Formula  Symmetry  System  Method  Remark  Average Fermi velocity [×10⁵ m/s]
tetragonal Nb3Ru5B2  P4/mbm  geometry optimized at the r²SCAN level  r2SCAN meta-GGA  -  4.77
orthorhombic ScNiB4  Pbam  r2SCAN cell and atomic positions, with b > a > c  HSE06 hybrid DFT  -  4.86
Hf2Zn  I4/mmm  r2SCAN structure  r2SCAN + spin-orbit coupling  -  4.71
cubic Ca3TlN  Pm-3m  geometry optimized at the r²SCAN level  LAK  -  5.30
ilmenite silver bismuthate  -  geometry optimized at the r²SCAN level  HSE06 hybrid DFT  its Fermi surface is small, so slight doping could change this greatly; this method found a gap on its coarse mesh, which may be false  3.66
monoclinic Ca2Pd2Ga  C2/c  r2SCAN-relaxed structure, b < c < a  LAK  -  6.25
orthorhombic SrAu3In3  Pmmn  crystal structure from r²SCAN, cell edges a, b, c in order of increasing length  DFT (PBEsol)  -  7.94
orthorhombic SrNiGe2  Cmcm  r2SCAN cell and atomic positions, with b > a > c  LAK  -  5.91
SrPtSb  P-6m2  r2SCAN structure  HSE06 hybrid DFT  without dispersion, so weakly bound layers or chains may lie too far apart  8.70
tetragonal Ti2ReB2  P4/mbm  geometry optimized at the r²SCAN level  r2SCAN + spin-orbit coupling  -  5.64
hexagonal LaMgCu2  P63/mmc  geometry optimized at the r²SCAN level  r2SCAN meta-GGA  -  5.02
orthorhombic Mo3NiB3  Cmcm  crystal structure from r²SCAN, cell edges a, b, c in order of increasing length  r2SCAN + spin-orbit coupling  -  4.30
tetragonal Hf4NiP  P4/mcc  geometry optimized at the r²SCAN level  LAK  -  3.38
Ba5Al5Pb  P-6m2  r2SCAN structure  DFT (PBEsol)  -  4.47
orthorhombic Sr3Tl5  Cmcm  r2SCAN-relaxed structure, b < a < c  r2SCAN meta-GGA  -  4.73
orthorhombic Pd3Pb2As  Cmc21  r2SCAN-relaxed structure, c < b < a  r2SCAN + spin-orbit coupling  -  5.68